Compound  Space group  Case  Method  Theoretical band gap [eV]
TiSn₃S₇Te  P3m1  +2.4% [112̄0] uniaxial strain, lateral dimensions fixed  HSE  0.00